Calculated properties

Within RPBE, P_Ir at the Σ3 (112)[1-10] STGB in CsCl-type IrAl (one impurity atom per 0.88 nm²) (remark: not checked against measurements) is found to have a min E_seg vs. substitutional solute in bulk IrAl (E_seg < 0: segregation favored) of -0.92 eV.